Relaxed structures from a DFT study of Ir on Mg's site in MgZnO2 (Pmc21)

They can include metastable forms and reference structures, such as a clean host or a free molecule. Learned potentials proposed many of the starting structures, and made any amorphous part.

A periodic cell (IrMg15O32Zn16, charge +1, atomic moments summing to 1.8 μB), relaxed in r2SCAN with forces of up to 0.28 eV/Å left:
64
Lattice="-6.5291 5.614 5.1527 -6.5291 5.614 -5.1527 -6.5291 -5.614 5.1527" pbc="T T T"
Mg -6.516 4.586 -2.541
O -8.172 3.747 -1.988
O -4.874 3.741 -1.972
O -9.802 6.532 -1.977
Zn -11.297 9.28 -0.06
Mg -9.802 0.953 -0.013
Mg -6.545 0.973 -0.007
Mg -3.306 0.956 -0.028
Zn -8.173 3.74 0.006
Zn -11.444 3.768 -0.012
Zn -4.897 3.752 0.015
Mg -9.786 6.545 0.002
Mg -13.058 6.597 0.005
Ir -13.269 0.82 0.172
O -11.409 1.895 0.606
O -8.178 1.863 0.588
O -4.912 1.869 0.584
O -13.053 4.727 0.61
O -9.801 4.685 0.599
O -6.54 4.729 0.594
O -11.404 7.451 0.592
O -12.966 10.122 0.603
Mg -3.27 -0.959 2.578
Mg -9.802 -0.939 2.569
Mg -6.526 -0.932 2.561
Zn -14.758 1.928 2.614
Zn -11.402 1.895 2.584
Zn -8.17 1.86 2.573
Zn -4.911 1.863 2.565
Mg -6.542 4.64 2.571
Mg -13.057 4.676 2.581
Mg -9.802 4.653 2.568
Zn -14.706 7.478 2.581
Zn -11.431 7.479 2.577
O -13.096 0.904 3.025
O -8.158 -1.843 3.134
O -4.894 3.757 3.133
O -4.913 -1.861 3.158
O -9.809 0.923 3.196
O -6.537 0.929 3.189
O -8.169 3.748 3.154
O -14.695 3.782 3.175
O -11.434 3.758 3.181
O -16.356 6.543 3.175
O -13.068 6.547 3.176
O -9.795 6.527 3.167
Zn -8.171 -1.695 5.096
Mg -13.074 0.958 5.065
Zn -8.208 3.716 5.119
Mg -9.827 0.988 5.166
Zn -14.671 3.761 5.167
Zn -11.436 3.755 5.165
O -8.272 -3.566 5.721
O -14.679 1.858 5.725
O -8.178 1.863 5.746
O -9.819 -0.875 5.757
O -11.482 1.862 5.757
O -16.308 4.705 5.755
O -13.051 4.718 5.751
O -9.786 4.708 5.759
Mg -9.797 -0.934 7.719
Zn -14.746 1.904 7.708
Zn -11.441 1.882 7.749
O -13.126 0.903 8.474

A periodic cell (IrMg15O32Zn16, atomic moments summing to 2.7 μB), relaxed in r2SCAN with forces of up to 0.35 eV/Å left:
64
Lattice="-6.5291 5.614 5.1527 -6.5291 5.614 -5.1527 -6.5291 -5.614 5.1527" pbc="T T T"
Mg -9.769 4.657 -2.588
Mg -6.511 4.673 -2.586
O -8.142 3.738 -2.027
O -4.883 3.737 -2.015
O -9.789 6.5 -1.934
Mg -9.802 0.918 -0.023
Mg -6.534 0.936 -0.015
Mg -3.277 0.922 -0.019
Zn -11.438 3.725 -0.017
Zn -8.167 3.708 -0.043
Zn -4.868 3.712 -0.032
Mg -9.786 6.541 0.03
Zn -11.397 9.341 -0.021
O -8.172 1.834 0.564
O -4.899 1.834 0.57
O -11.423 1.852 0.573
O -6.52 4.618 0.556
O -13.05 4.702 0.588
O -9.787 4.659 0.587
O -11.415 7.462 0.58
O -13.036 10.254 0.591
Zn -8.162 1.839 2.546
Mg -6.493 4.52 2.512
Zn -14.648 7.47 2.545
Mg -9.788 -0.97 2.553
Mg -6.509 -0.97 2.559
Zn -11.455 1.835 2.559
Zn -4.864 1.823 2.556
Mg -9.781 4.624 2.552
Mg -13.048 4.651 2.561
Zn -11.424 7.472 2.562
Zn -14.677 1.857 2.737
O -8.151 -1.865 3.15
O -4.871 -1.864 3.146
O -9.795 0.901 3.135
O -11.419 3.73 3.125
O -8.152 3.719 3.143
O -4.853 3.696 3.147
O -13.047 0.899 3.244
O -6.52 0.902 3.153
O -14.673 3.762 3.182
O -16.266 6.515 3.164
O -13.036 6.515 3.17
O -9.793 6.504 3.154
Ir -6.805 -4.537 4.833
Zn -8.151 -1.836 5.14
Mg -9.768 0.948 5.1
Mg -6.511 0.955 5.123
Zn -11.415 3.747 5.108
Zn -8.155 3.742 5.133
Mg -13.022 0.913 5.224
Zn -14.669 3.733 5.163
O -9.794 -0.913 5.735
O -8.144 1.848 5.71
O -11.376 1.871 5.677
O -16.306 4.67 5.744
O -13.037 4.681 5.746
O -9.788 4.679 5.747
O -14.675 1.841 5.753
O -8.315 -3.662 5.927
Zn -11.266 1.918 7.644
Mg -9.776 -0.97 7.71
Zn -14.685 1.855 7.737
O -12.858 0.816 7.996

A periodic cell (IrMg15O32Zn16, atomic moments summing to 2.7 μB), relaxed in r2SCAN with forces of up to 0.36 eV/Å left:
64
Lattice="-6.5291 5.614 5.1527 -6.5291 5.614 -5.1527 -6.5291 -5.614 5.1527" pbc="T T T"
Mg -9.796 4.68 -2.556
Mg -6.545 4.652 -2.362
O -9.795 6.548 -1.964
O -8.208 3.736 -1.93
O -4.879 3.743 -1.926
Mg -9.826 0.948 0.015
Mg -6.544 0.962 0.019
Mg -3.261 0.953 0.013
Zn -8.21 3.726 0.048
Zn -11.462 3.766 0.022
Mg -9.809 6.57 0.002
Zn -11.41 9.346 0.012
Zn -4.878 3.735 0.052
O -8.184 1.848 0.612
O -11.418 1.904 0.624
O -4.904 1.853 0.609
O -13.074 4.732 0.62
O -9.816 4.709 0.628
O -6.546 4.686 0.583
O -11.433 7.47 0.601
O -13.072 10.089 0.851
Mg -9.819 -0.931 2.594
Mg -6.543 -0.938 2.59
Zn -14.671 1.877 2.604
Zn -11.478 1.88 2.602
Zn -8.179 1.869 2.594
Zn -4.901 1.868 2.59
Mg -16.334 4.67 2.592
Mg -13.074 4.681 2.586
Mg -9.812 4.67 2.592
Mg -6.544 4.661 2.553
Zn -14.696 7.487 2.587
Zn -11.448 7.496 2.589
O -8.182 -1.82 3.185
O -4.904 -1.821 3.186
O -9.822 0.938 3.184
O -6.54 0.934 3.193
O -14.701 3.771 3.171
O -11.445 3.773 3.173
O -8.172 3.761 3.174
O -4.916 3.76 3.173
O -16.329 6.539 3.197
O -13.07 6.546 3.201
O -9.816 6.541 3.196
O -13.073 0.932 3.266
Ir -6.546 -4.987 4.943
Mg -9.806 0.96 5.15
Zn -8.156 -1.846 5.172
Mg -13.072 0.986 5.236
Mg -6.545 0.979 5.163
Zn -8.21 3.741 5.165
Zn -14.7 3.765 5.152
Zn -11.443 3.768 5.153
O -14.731 1.889 5.734
O -11.413 1.891 5.732
O -8.2 -3.707 5.779
O -9.798 -0.9 5.78
O -8.185 1.861 5.751
O -16.335 4.695 5.776
O -13.072 4.704 5.773
O -9.812 4.702 5.779
Zn -14.796 1.946 7.709
Zn -11.344 1.946 7.707
O -13.07 1.039 8.053

A periodic cell (IrMg15O32Zn16, charge -1), relaxed in r2SCAN with forces of up to 0.39 eV/Å left:
64
Lattice="-6.5291 5.614 5.1527 -6.5291 5.614 -5.1527 -6.5291 -5.614 5.1527" pbc="T T T"
Mg -9.724 4.715 -2.6
Mg -6.538 4.652 -2.475
O -9.714 6.557 -1.959
O -8.19 3.728 -1.946
O -4.885 3.73 -1.944
Mg -9.945 0.968 0.014
Mg -6.536 0.973 0.031
Mg -3.128 0.967 0.019
Zn -8.228 3.694 0.019
Zn -4.844 3.696 0.02
Zn -11.502 3.761 -0.014
Mg -9.78 6.551 0.013
Zn -11.467 9.367 0.025
O -8.242 1.805 0.602
O -4.832 1.806 0.604
O -6.537 4.525 0.583
O -9.826 4.677 0.634
O -13.063 4.777 0.632
O -11.4 7.439 0.591
O -11.595 1.903 0.714
O -13.072 10.029 0.779
Mg -6.537 4.411 2.55
Mg -9.88 -0.899 2.554
Mg -6.535 -0.914 2.59
Zn -8.236 1.81 2.586
Zn -4.837 1.819 2.59
Mg -16.323 4.668 2.606
Mg -13.064 4.703 2.593
Mg -9.807 4.668 2.608
Zn -14.692 7.483 2.572
Zn -11.437 7.486 2.57
Zn -14.564 1.883 2.687
Zn -11.565 1.879 2.688
O -8.233 -1.698 3.148
O -4.839 -1.699 3.151
O -9.887 0.942 3.196
O -6.535 0.965 3.172
O -8.215 3.685 3.176
O -4.857 3.691 3.179
O -14.678 3.787 3.196
O -11.451 3.783 3.195
O -16.331 6.552 3.199
O -13.063 6.561 3.216
O -9.801 6.552 3.202
O -13.066 0.865 3.427
Ir -6.535 -4.286 4.446
Zn -8.094 -1.851 5.135
Mg -9.823 0.934 5.168
Mg -6.536 1.011 5.151
Zn -8.144 3.744 5.173
Zn -14.714 3.782 5.18
Zn -11.426 3.777 5.178
Mg -13.067 0.894 5.439
O -8.202 1.821 5.745
O -16.362 4.718 5.748
O -9.775 4.714 5.746
O -9.772 -0.94 5.786
O -14.733 1.907 5.785
O -11.399 1.903 5.786
O -13.068 4.712 5.777
O -8.005 -3.71 5.864
O -13.065 0.717 7.746
Zn -14.773 2.014 7.761
Zn -11.359 2.015 7.76

A periodic cell (IrMg15O32Zn16, charge -2, atomic moments summing to 1 μB), relaxed in r2SCAN with forces of up to 0.29 eV/Å left:
64
Lattice="-6.5291 5.614 5.1527 -6.5291 5.614 -5.1527 -6.5291 -5.614 5.1527" pbc="T T T"
Mg -6.472 4.668 -2.121
O -9.784 6.483 -1.996
O -8.173 3.732 -1.945
O -4.865 3.576 -1.745
Mg -6.562 0.898 -0.069
Zn -11.492 3.786 -0.062
Zn -11.475 9.43 -0.125
Ir -12.924 0.249 -0.049
Mg -9.874 0.889 -0.041
Mg -3.247 0.872 -0.042
Mg -9.814 6.595 -0.031
Zn -8.236 3.687 0.075
Zn -4.827 3.665 0.204
O -8.199 1.781 0.531
O -11.401 1.971 0.508
O -13.099 4.769 0.538
O -11.451 7.539 0.546
O -4.918 1.729 0.567
O -6.554 4.638 0.598
O -9.845 4.726 0.556
O -11.981 -0.434 1.501
Mg -10.028 -0.972 2.425
Mg -6.603 -0.977 2.517
Mg -3.259 -0.994 2.53
Zn -11.569 1.72 2.473
Zn -4.901 1.746 2.533
Zn -14.666 1.815 2.462
Zn -8.247 1.776 2.529
Mg -13.076 4.62 2.498
Mg -9.865 4.588 2.519
Zn -14.71 7.505 2.507
Mg -16.296 4.65 2.585
Mg -6.563 4.59 2.643
Zn -11.463 7.455 2.555
O -4.857 3.643 2.977
O -8.248 3.655 2.99
O -8.281 -1.807 3.09
O -4.94 -1.831 3.106
O -6.573 0.885 3.142
O -14.675 3.706 3.095
O -11.483 3.673 3.104
O -9.865 6.447 3.142
O -16.321 6.538 3.138
O -13.108 6.489 3.11
O -9.866 0.87 3.163
O -13.173 0.987 3.418
Zn -8.197 -1.838 5.079
Mg -9.805 0.995 5.124
Mg -6.566 1.027 5.104
Zn -14.624 3.66 5.075
Zn -11.42 3.684 5.09
Zn -8.004 3.948 5.055
Mg -13.095 0.956 5.348
O -16.202 4.612 5.6
O -8.266 -3.674 5.671
O -8.175 1.979 5.673
O -9.823 4.627 5.72
O -13.04 4.652 5.704
O -9.775 -0.853 5.785
O -14.749 1.846 5.81
O -11.43 1.847 5.796
Zn -14.811 1.899 7.8
Zn -11.448 1.87 7.795
O -13.144 0.934 8.199

A periodic cell (IrMg15O32Zn16, charge -1), relaxed in r2SCAN with forces of up to 0.15 eV/Å left:
64
Lattice="-6.5291 5.614 5.1527 -6.5291 5.614 -5.1527 -6.5291 -5.614 5.1527" pbc="T T T"
Mg -6.518 4.712 -2.377
O -8.184 3.755 -1.956
O -4.851 3.756 -1.953
O -9.742 6.553 -2.025
Mg -9.759 6.562 -0.053
Zn -11.301 9.33 -0.051
Mg -9.916 0.979 0.008
Mg -6.517 0.999 -0.015
Mg -3.119 0.978 0.005
Zn -8.181 3.727 0.022
Zn -4.857 3.724 0.026
Zn -11.483 3.806 -0.014
Ir -13.051 0.455 0.477
O -8.213 1.829 0.565
O -4.821 1.827 0.565
O -11.576 1.952 0.589
O -6.519 4.569 0.618
O -9.807 4.702 0.589
O -13.046 4.823 0.596
O -11.365 7.458 0.566
O -13.042 9.767 0.786
Mg -6.516 -0.912 2.546
Zn -8.178 1.869 2.541
Zn -4.854 1.873 2.54
Mg -9.793 -0.936 2.556
Mg -3.242 -0.935 2.554
Zn -14.549 1.838 2.627
Zn -11.547 1.837 2.63
Mg -16.295 4.69 2.556
Mg -13.046 4.713 2.554
Mg -9.797 4.689 2.556
Mg -6.518 4.678 2.633
Zn -14.691 7.509 2.559
Zn -11.397 7.513 2.556
O -9.822 0.939 3.126
O -8.179 3.748 3.135
O -14.662 3.776 3.122
O -11.43 3.774 3.121
O -4.855 3.751 3.136
O -8.145 -1.794 3.159
O -4.887 -1.795 3.159
O -6.515 0.966 3.152
O -16.318 6.553 3.195
O -13.043 6.58 3.169
O -9.77 6.554 3.192
O -13.047 0.944 3.541
Zn -8.084 -1.801 5.14
Mg -9.802 0.95 5.099
Mg -6.516 1.057 5.13
Zn -8.258 3.723 5.101
Zn -14.66 3.783 5.11
Zn -11.435 3.777 5.108
Mg -13.046 0.972 5.541
O -7.995 -3.657 5.74
O -9.759 -0.909 5.743
O -8.197 1.847 5.719
O -11.319 1.948 5.718
O -14.773 1.95 5.719
O -16.288 4.728 5.746
O -13.046 4.743 5.733
O -9.807 4.726 5.744
O -13.042 0.978 7.665
Zn -14.704 1.935 7.733
Zn -11.38 1.935 7.731

A periodic cell (IrMg15O32Zn16, charge -1), relaxed in r2SCAN with forces of up to 0.44 eV/Å left:
64
Lattice="-6.5291 5.614 5.1527 -6.5291 5.614 -5.1527 -6.5291 -5.614 5.1527" pbc="T T T"
Mg -9.782 4.664 -2.565
Mg -6.488 4.642 -2.249
O -9.719 6.565 -2.035
O -8.184 3.758 -1.894
O -4.825 3.715 -1.848
Mg -9.757 6.596 -0.057
Zn -11.316 9.365 -0.087
Mg -3.195 0.877 -0.048
Mg -9.786 0.969 -0.026
Mg -6.482 0.964 -0.05
Zn -11.451 3.774 -0.004
Zn -8.197 3.722 0.104
Zn -4.838 3.726 0.121
O -11.38 7.492 0.536
O -8.114 1.821 0.56
O -4.832 1.817 0.577
O -11.258 1.989 0.624
O -6.517 4.701 0.631
O -13.054 4.788 0.59
O -9.797 4.761 0.567
O -12.795 9.969 1.026
Zn -14.586 1.846 2.448
Mg -6.526 -0.919 2.534
Zn -8.196 1.811 2.543
Zn -11.45 1.864 2.525
Mg -13.065 4.687 2.55
Mg -9.854 4.657 2.522
Zn -14.699 7.546 2.538
Zn -11.439 7.526 2.531
Mg -9.834 -0.929 2.555
Zn -4.869 1.843 2.55
Mg -16.297 4.676 2.564
Mg -6.589 4.692 2.652
O -8.242 3.691 3.014
O -8.175 -1.779 3.108
O -14.678 3.727 3.11
O -4.887 3.755 3.092
O -9.848 6.523 3.138
O -13.073 6.566 3.131
O -4.911 -1.805 3.164
O -9.823 0.911 3.211
O -6.515 0.941 3.165
O -11.467 3.761 3.168
O -16.316 6.548 3.153
O -13.043 0.947 3.287
Zn -8.23 3.842 5.05
Zn -8.103 -1.792 5.079
Mg -6.532 1.041 5.135
Zn -14.667 3.747 5.107
Zn -11.472 3.712 5.147
Ir -6.817 -5.333 5.153
Mg -13.063 0.982 5.242
Mg -9.806 0.988 5.175
O -8.107 -3.688 5.571
O -8.18 1.949 5.698
O -16.269 4.71 5.729
O -13.074 4.718 5.72
O -9.737 -0.891 5.767
O -14.698 1.895 5.756
O -11.438 1.858 5.826
O -9.906 4.66 5.789
Zn -14.792 1.942 7.745
Zn -11.453 1.905 7.839
O -13.161 1.039 8.335

A periodic cell (IrMg15O32Zn16, atomic moments summing to 2.8 μB), relaxed in r2SCAN with forces of up to 0.47 eV/Å left:
64
Lattice="-6.5291 5.614 5.1527 -6.5291 5.614 -5.1527 -6.5291 -5.614 5.1527" pbc="T T T"
Mg -9.778 4.668 -2.587
Mg -6.49 4.703 -2.363
O -4.838 3.741 -1.985
O -8.155 3.756 -2.009
O -9.758 6.539 -1.992
Zn -11.238 9.275 -0.062
Mg -9.849 0.963 0.005
Mg -6.551 0.979 -0.011
Mg -3.3 0.959 -0.04
Zn -11.456 3.723 0.016
Zn -8.18 3.719 -0.017
Zn -4.853 3.735 0
Mg -9.78 6.531 -0.014
Ir -13.459 0.731 0.442
O -11.513 1.835 0.649
O -8.201 1.848 0.581
O -4.901 1.853 0.575
O -6.525 4.579 0.553
O -9.802 4.663 0.592
O -13.035 4.753 0.6
O -11.393 7.451 0.576
O -12.873 10.125 0.697
Mg -9.772 -0.94 2.549
Mg -6.494 -0.944 2.548
Zn -4.864 1.858 2.55
Mg -6.505 4.626 2.538
Zn -8.147 1.868 2.558
Mg -16.297 4.682 2.559
Mg -13.035 4.69 2.566
Mg -9.764 4.662 2.557
Zn -14.681 7.487 2.567
Zn -11.417 7.487 2.563
Zn -11.452 1.863 2.679
Zn -14.581 1.84 2.775
O -8.136 -1.828 3.137
O -4.86 3.745 3.14
O -14.662 3.768 3.133
O -11.405 3.781 3.132
O -4.876 -1.839 3.189
O -9.771 0.924 3.156
O -6.506 0.93 3.157
O -8.136 3.748 3.171
O -16.303 6.544 3.196
O -9.788 6.534 3.16
O -13.049 6.555 3.174
O -12.987 0.935 3.483
Zn -8.142 -1.662 5.085
Mg -9.771 1.001 5.121
Mg -6.5 0.995 5.125
Zn -14.65 3.774 5.13
Zn -11.421 3.772 5.116
Zn -8.191 3.752 5.14
Mg -13.025 0.965 5.507
O -8.278 -3.518 5.709
O -9.793 -0.857 5.748
O -14.759 1.92 5.697
O -11.319 1.95 5.725
O -8.127 1.886 5.726
O -16.284 4.72 5.741
O -13.033 4.725 5.737
O -9.788 4.723 5.749
O -13.032 0.932 7.7
Zn -14.702 1.893 7.719
Zn -11.373 1.906 7.73

A periodic cell (IrMg39O80Zn40, charge +1, atomic moments summing to 1.8 μB), relaxed in r2SCAN with forces of up to 0.17 eV/Å left:
160
Lattice="13.0582 0 0 6.5291 5.614 -10.3053 6.5291 11.228 5.1527" pbc="T T T"
Ir 19.439 6.452 -9.915
Mg 6.545 4.517 -7.722
Mg 9.817 4.643 -7.716
Mg 16.315 4.649 -7.715
Mg 13.065 4.656 -7.705
Zn 8.244 7.529 -7.733
Zn 11.429 7.495 -7.735
Zn 14.66 7.503 -7.732
Zn 17.819 7.578 -7.688
Mg 9.793 10.29 -7.741
Mg 13.049 10.281 -7.73
Mg 16.302 10.311 -7.746
Mg 19.587 10.305 -7.728
O 6.48 6.502 -7.514
O 9.797 6.519 -7.123
O 13.049 6.536 -7.126
O 16.292 6.526 -7.121
O 11.414 9.373 -7.143
O 14.69 9.38 -7.144
O 17.944 9.422 -7.135
O 21.212 9.383 -7.144
O 13.055 12.15 -7.117
O 22.849 12.149 -7.118
O 16.32 12.165 -7.118
O 19.589 12.169 -7.122
Mg 6.514 6.564 -5.292
Zn 4.874 3.731 -5.152
Mg 9.796 6.569 -5.152
Mg 13.049 6.581 -5.155
Mg 19.597 12.195 -5.152
Zn 14.849 14.877 -5.199
Zn 24.433 14.924 -5.17
Zn 8.181 3.733 -5.144
Zn 11.432 3.735 -5.123
Zn 14.678 3.724 -5.118
Mg 16.298 6.561 -5.144
Zn 8.157 9.369 -5.147
Zn 11.417 9.366 -5.149
Zn 14.685 9.365 -5.149
Zn 17.95 9.373 -5.14
Mg 13.064 12.181 -5.146
Mg 16.349 12.156 -5.148
Mg 22.847 12.171 -5.148
Zn 17.997 14.97 -5.145
Zn 21.224 14.975 -5.143
O 6.525 4.721 -4.638
O 9.797 4.699 -4.554
O 13.058 4.71 -4.553
O 8.122 7.457 -4.648
O 11.418 7.483 -4.569
O 14.681 7.482 -4.567
O 17.969 7.459 -4.646
O 19.585 10.319 -4.552
O 14.718 13.043 -4.55
O 11.421 13.068 -4.55
O 17.964 13.09 -4.554
O 21.228 13.096 -4.552
O 13.157 15.697 -4.558
O 16.314 4.69 -4.549
O 9.782 10.304 -4.531
O 13.053 10.309 -4.548
O 16.324 10.296 -4.528
O 16.36 15.925 -4.534
O 19.608 15.936 -4.527
O 22.869 15.939 -4.535
Zn 4.896 1.87 -2.565
Zn 8.151 1.876 -2.569
Mg 6.52 4.669 -2.638
Mg 9.778 4.677 -2.589
Mg 13.058 4.687 -2.591
Mg 16.319 4.659 -2.579
Zn 8.134 7.487 -2.63
Zn 11.42 7.497 -2.581
Zn 14.685 7.496 -2.579
Zn 17.962 7.484 -2.625
Mg 9.78 10.27 -2.554
Mg 13.058 10.273 -2.576
Mg 16.331 10.267 -2.553
Mg 19.585 10.275 -2.581
Zn 11.41 13.062 -2.562
Zn 14.715 13.062 -2.564
Zn 17.967 13.094 -2.565
Zn 21.221 13.096 -2.564
Zn 11.415 1.888 -2.509
Zn 14.661 1.862 -2.473
O 4.901 3.761 -2.008
O 8.146 3.767 -2.013
O 11.423 3.786 -2.008
O 14.674 3.764 -1.991
O 6.521 6.528 -2.008
O 13.053 6.549 -1.97
O 16.328 6.541 -2.003
O 9.772 6.553 -2.005
O 8.145 9.354 -1.989
O 11.424 9.375 -1.99
O 14.69 9.373 -1.986
O 17.967 9.352 -1.988
O 13.062 12.146 -1.969
O 19.593 12.138 -1.953
O 11.41 14.956 -1.99
O 14.727 14.952 -1.977
O 17.97 14.968 -1.96
O 21.22 14.97 -1.958
O 9.777 12.14 -1.939
O 16.348 12.137 -1.944
Mg 3.291 0.938 -0.014
Mg 6.53 0.962 0.007
Mg 9.766 0.959 -0.013
Zn 4.9 3.755 -0.01
Zn 8.148 3.762 -0.018
Zn 14.692 3.818 -0.016
Zn 11.422 3.917 -0.048
Mg 6.523 6.57 -0.031
Mg 9.771 6.62 -0.029
Mg 13.064 6.618 0
Mg 16.333 6.594 -0.024
Zn 8.134 9.372 0.012
Zn 11.428 9.375 -0.004
Zn 14.698 9.374 0.002
Zn 17.976 9.365 0.013
Mg 9.77 12.193 0.038
Mg 13.056 12.185 0.004
Mg 16.338 12.188 0.029
Mg 19.583 12.184 0.013
O 1.711 1.934 0.586
O 4.898 1.872 0.583
O 8.157 1.882 0.585
O 11.315 2.054 0.593
O 3.274 4.724 0.591
O 6.523 4.707 0.602
O 13.068 4.744 0.608
O 9.764 4.751 0.587
O 8.137 7.49 0.578
O 11.414 7.49 0.582
O 14.706 7.492 0.587
O 17.963 7.482 0.581
O 9.784 10.31 0.593
O 13.061 10.315 0.607
O 16.336 10.312 0.604
O 11.421 13.086 0.597
O 14.692 13.086 0.596
O 19.583 10.338 0.678
O 17.973 13.085 0.66
O 21.187 13.078 0.683
Zn 4.895 7.47 2.566
Zn 8.15 7.474 2.561
Zn 11.421 7.495 2.575
Zn 14.698 7.496 2.579
Mg 9.809 10.269 2.558
Mg 13.065 10.277 2.578
Mg 16.323 10.271 2.572
Mg 6.528 10.267 2.66
O 8.185 9.362 3.152
O 11.435 9.375 3.173
O 14.695 9.376 3.177
O 17.943 9.355 3.172
O 9.782 12.136 3.177
O 13.055 12.147 3.188
O 16.317 12.145 3.182
O 19.529 12.122 3.467

A periodic cell (IrMg39O80Zn40, charge +3), relaxed in r2SCAN with forces of up to 0.12 eV/Å left:
160
Lattice="13.0582 0 0 6.5291 5.614 -10.3053 6.5291 11.228 5.1527" pbc="T T T"
O 19.58 6.559 -7.84
Mg 13.057 10.292 -7.768
Mg 9.811 4.643 -7.715
Mg 16.305 4.638 -7.715
Mg 13.058 4.651 -7.715
Zn 11.445 7.5 -7.719
Zn 14.663 7.498 -7.718
Mg 9.808 10.298 -7.714
Mg 16.302 10.301 -7.715
Mg 19.584 10.31 -7.7
Mg 6.528 4.584 -7.644
Zn 8.227 7.534 -7.525
Zn 17.866 7.535 -7.544
O 11.432 9.377 -7.156
O 14.681 9.376 -7.155
O 9.796 6.523 -7.125
O 13.054 6.528 -7.132
O 16.31 6.518 -7.125
O 17.95 9.392 -7.144
O 21.217 9.395 -7.141
O 13.06 12.157 -7.143
O 16.303 12.172 -7.139
O 19.586 12.172 -7.125
O 22.871 12.171 -7.142
Zn 8.192 3.72 -5.151
Mg 13.057 6.568 -5.161
Zn 11.441 9.36 -5.154
Zn 14.675 9.359 -5.152
Mg 13.06 12.174 -5.172
Mg 16.323 12.18 -5.163
Mg 19.588 12.212 -5.154
Mg 22.854 12.18 -5.166
Zn 14.866 14.867 -5.241
Zn 24.312 14.867 -5.241
Zn 17.987 14.98 -5.156
Zn 21.195 14.978 -5.155
Zn 4.869 3.716 -5.15
Zn 11.441 3.723 -5.149
Zn 14.674 3.722 -5.149
Mg 16.287 6.546 -5.139
Mg 9.826 6.551 -5.138
Zn 8.172 9.406 -5.123
Zn 17.941 9.399 -5.127
O 6.53 4.652 -4.575
O 9.805 4.682 -4.555
O 13.057 4.696 -4.562
O 16.311 4.678 -4.555
O 8.196 7.498 -4.607
O 11.436 7.479 -4.566
O 14.679 7.478 -4.566
O 17.914 7.494 -4.606
O 9.809 10.321 -4.552
O 13.058 10.318 -4.551
O 16.307 10.32 -4.553
O 19.584 10.329 -4.568
O 11.437 13.091 -4.557
O 14.682 13.091 -4.557
O 17.944 13.104 -4.576
O 21.234 13.102 -4.575
O 13.058 15.909 -4.604
Mg 6.527 6.573 -4.464
O 16.312 15.939 -4.537
O 19.591 15.943 -4.535
O 22.866 15.939 -4.536
Zn 4.896 1.836 -2.589
Zn 8.159 1.84 -2.595
Mg 6.528 4.536 -2.57
Mg 9.796 4.646 -2.594
Mg 16.318 4.642 -2.593
Mg 13.058 4.671 -2.609
Zn 8.275 7.546 -2.556
Zn 11.457 7.49 -2.578
Zn 14.666 7.489 -2.578
Zn 17.838 7.538 -2.555
Mg 9.809 10.292 -2.575
Mg 13.059 10.271 -2.581
Mg 16.31 10.293 -2.575
Mg 19.585 10.291 -2.598
Zn 11.425 13.073 -2.558
Zn 14.699 13.077 -2.558
Zn 17.963 13.099 -2.588
Zn 21.223 13.096 -2.587
Zn 11.419 1.868 -2.545
Zn 14.693 1.867 -2.545
O 6.529 6.522 -2.224
O 4.872 3.72 -1.988
O 8.186 3.721 -1.988
O 11.439 3.747 -1.989
O 14.674 3.746 -1.987
O 9.817 6.513 -1.977
O 13.06 6.515 -1.951
O 16.298 6.507 -1.974
O 8.158 9.393 -2.002
O 11.427 9.363 -1.996
O 14.693 9.364 -1.997
O 17.957 9.388 -2.003
O 13.062 12.145 -1.976
O 19.59 12.15 -1.982
O 9.788 12.156 -1.965
O 16.336 12.159 -1.968
O 11.414 14.976 -1.994
O 14.702 14.979 -1.995
O 17.96 14.971 -1.979
O 21.213 14.968 -1.978
Mg 9.711 0.916 -0.053
Zn 11.42 3.917 -0.058
Zn 14.693 3.914 -0.056
Mg 6.531 6.576 -0.143
Mg 3.342 0.917 -0.049
Mg 6.529 0.968 0.01
Zn 4.901 3.749 -0.003
Zn 8.162 3.749 -0.003
Mg 9.794 6.59 -0.002
Mg 13.059 6.61 0.017
Mg 16.323 6.587 0.001
Zn 8.147 9.389 -0.004
Zn 11.434 9.365 -0.011
Zn 14.691 9.366 -0.012
Zn 17.97 9.382 -0.005
Mg 9.778 12.183 0.004
Mg 13.06 12.17 -0.006
Mg 16.342 12.184 0.002
Mg 19.588 12.185 -0.023
Ir 13.056 0.925 0.358
O 1.608 1.867 0.521
O 11.444 1.867 0.513
O 6.531 4.727 0.539
O 8.135 7.479 0.512
O 17.983 7.475 0.513
O 4.887 1.874 0.595
O 8.171 1.874 0.596
O 3.262 4.695 0.612
O 9.796 4.699 0.612
O 13.057 4.698 0.625
O 11.418 7.482 0.594
O 14.701 7.483 0.594
O 9.79 10.307 0.578
O 13.062 10.305 0.604
O 16.331 10.308 0.577
O 19.586 10.339 0.649
O 11.423 13.072 0.585
O 14.697 13.075 0.581
O 17.98 13.075 0.643
O 21.197 13.074 0.643
Zn 4.92 7.468 2.508
Zn 8.141 7.47 2.507
Mg 9.803 10.262 2.531
Mg 16.314 10.261 2.53
Zn 11.419 7.502 2.582
Zn 14.694 7.502 2.583
Mg 6.529 10.276 2.614
Mg 13.059 10.272 2.572
O 8.166 9.363 3.139
O 17.95 9.362 3.139
O 11.421 9.383 3.172
O 14.697 9.383 3.174
O 9.777 12.124 3.168
O 13.058 12.145 3.192
O 16.334 12.125 3.165
O 19.585 12.14 3.448
